Calculated properties

Calculations on ordered Zr0.25Hf0.75O2 in P-4m2 (at 12 GPa) with DFT (PBE) yield a computed min. direct gap of 4.212 eV.
Calculations on Sc2CuGa8 in P4/mmm with DFT (PBE) yield a heat of formation of -0.36 eV per atom.
Calculations on Al2BiP in P3m1 (+2.4% biaxial strain in the (11-20) plane) with SevenNet-0 (machine-learned potential) yield a volume of 26.7 Å³/atom.
With DFT (PBEsol), we obtain for Ga2AlN3 in P3m1 an effective mass of electrons of 0.22 m_0.
Calculations on Ga3N4Y in Pc with GLLB-SC yield an effective mass of electrons of 0.23 m_0.
With DFT (PBE), we obtain for ZrTaSiGe in Pmmm (at 8 GPa) a lattice constant a of 3.737 Å, a cell length b of 4.743 Å, a c of 7.516 Å, a crystal density of 9.296 g/cm^3, an average distance from each atom to its closest neighbor of 2.642 Å and a shortest bond length from Si to its first coordination sphere of 2.630 Å.
With r2SCAN meta-GGA, we obtain for manganese(II) telluride (MnTe) in Cmc21 an elastic-constant Debye temperature TD of 166.9 K. Measurements on MnTe (hexagonal, P63/mmc) find a Debye temperature of 160 K.
Calculations on ReMoO6 in P4/nmm with r2SCAN+SOC yield a density of states within about 0.4 eV of the Fermi energy of 0.174 states/eV per atom.